DFT results

ordered CaAuAs0.5Sb0.5(11-20) slab (space group P3m1, trigonal), film thickness 4.5 Å; r²SCAN; valence band maximum below the vacuum level 3.81 eV
ordered GaSe0.5S0.5 (space group Pmn21, orthorhombic), atomically thin sheet, 1L; r2SCAN+D3(BJ); valence band maximum below the vacuum level 6.23 eV